crystal & space group & functional & result \\
\hline
Ca6BiO6 & I4/mmm & DFT-r2SCAN & contrast of the reflectance between polarisations at 633 nm 73 points \\
SrZr2N3 & P-3m1 & DFT-r2SCAN & contrast of the reflectance between polarisations at 633 nm 18 points; mean ε2 of the transitions between bands from 800 to 2500 nm 9.2; mean absorption of a small sphere in water from 700 to 1350 nm 27.7 μm² per μm³; mean absorption of a small sphere in water from 400 to 700 nm 10.1 μm² per μm³ \\